Crystal  Symmetry  System  Functional  Surface energy γ [J m-2]
Ti3MoAl2  P-3m1  (10-10) surface, 3.9 Å film  MACE-MPA-0 (machine-learned potential)  2.0